Simulation summary

Crystal, Symmetry, System, Method, Result, measured
Cs2NaAu, #166, -, PBE, formation energy -0.1 eV atom⁻¹, -
calcium borohydride, #152, -, HSE06, computed energy gap 7.8 eV, -
U4BeBN2, R3m, -, r²SCAN, crystal density 14.20 g cm⁻³; energy relative to competing phases 149 meV/atom; cohesive energy 5.92 eV atom⁻¹; DOS at the Fermi level 1.12 per eV per atom, -
Ag2ScAlSe4, #82, -, r²SCAN+rVV10, crystal density 4.87 g cm⁻³; energy relative to competing phases 96 meV/atom; cohesive energy 4.04 eV atom⁻¹, -
YPt, #221, -, r²SCAN, shear modulus 40 GPa; modulus of elasticity 109 GPa, -
Rb2LiFeF6, #123, -, HSE06, largest atomic magnetic moment 4.05 μ_B; net magnetization 0.00 T; energetic preference for ferromagnetism over the lowest-lying alternative ordering -89 meV per magnetic atom, -
Tl2MnPdF6, P4/mmm, -, r²SCAN+U, formation energy -2.1 eV atom⁻¹, -
chromium(III) chloride, #193, -, PBE, PBE magnetic polarization μ_0M 0.00 T, -
Sr5Mn2Sn2Te3, I4/mmm, -, r²SCAN, formation energy -1.3 eV atom⁻¹, -
Lu2HfO5, #8, -, r²SCAN, atomic volume 13 Å^3/atom, -
beryllium carbonate, #152, -, r²SCAN0, formation energy -2.1 eV atom⁻¹, BeCO3 (phase not stated): formation enthalpy -245 kcal/mol (298.15 K)
LiCo2As2, #139, -, r²SCAN, magnetization M 0.0 μ_B/atom, -
MgHf2TaN5, Cm, -, r²SCAN+rVV10, magnetization M 0.0 μ_B/atom, -
Rb2CuMnCl6, #139, -, PBE, largest atomic magnetic moment 3.66 μ_B; net magnetization 0.18 T; energetic preference for ferromagnetism over the lowest-lying alternative ordering 14.8 meV per magnetic atom, -
KRh3O6, #162, -, r²SCAN, formation energy -1.1 eV atom⁻¹, -
Hf2BTe, #194, -, PBE, magnetization M 0.0 μ_B/atom, -
Co2I3Cl, P42nm, -, r²SCAN+rVV10, crystal density 4.60 g cm⁻³; energy relative to competing phases 32 meV/atom; cohesive energy 3.04 eV atom⁻¹, -
Th2ZrO6, Fmm2, -, HSE06, atomic volume 13 Å^3/atom, -
Ta2NiSi2, #127, -, r²SCAN, crystal density 11.19 g cm⁻³; energy relative to competing phases 238 meV/atom; cohesive energy 6.44 eV atom⁻¹; DOS at the Fermi level 0.48 per eV per atom, -
Cs5Nb2S4Cl9, #71, -, r²SCAN+rVV10, magnetization M 0.0 μ_B/atom, -
A-type terbium(III) oxide, -, "U: 5, valence: 3", "r²SCAN+U, with Tb³⁺ and U = 5 eV", top of the occupied 4f states (r2SCAN+U) -1.1 eV; lowest-lying empty 4f level position calculated with r2SCAN + Hubbard U 5.1 eV, -
Sr2Pd2Sn, Fdd2, -, r²SCAN, magnetization M 0.0 μ_B/atom, -
PbMgB2O5, #2, -, r²SCAN, formation energy -2.4 eV atom⁻¹, -
LiEuO2, #14, -, PBEsol, PBEsol bandgap without the f bands for the valence state in the Hubbard-I approximation 3.7 eV, -
CsH3IF3, R3, -, PBE, formation energy -1.6 eV atom⁻¹, -
BaPbP2S6, #4, -, r²SCAN+rVV10, formation energy -1.0 eV atom⁻¹, -
BiAl2SbO6, #2, -, r²SCAN+rVV10, shear modulus 35 GPa; modulus of elasticity 85 GPa, -
Sc2Cu2In, #127, -, r²SCAN, formation energy -0.4 eV atom⁻¹, -
Cs2CuGaCl6, R3m, -, r²SCAN+rVV10, magnetization M 0.0 μ_B/atom, -
LaPtBe, #194, -, r²SCAN, crystal density 9.26 g cm⁻³; energy relative to competing phases 77 meV/atom; cohesive energy 5.28 eV atom⁻¹; DOS at the Fermi level 0.60 per eV per atom, -
ScAlSi, Cmcm, -, r²SCAN, formation energy -0.6 eV atom⁻¹, -
ZnFe4F14, #5, -, r²SCAN+U, formation energy -2.6 eV atom⁻¹, -